First-principles data

CdHgTe₂ [P4̄m2] was studied in Stillinger-Weber (force field), where its volume equals 33.8 Å³/atom.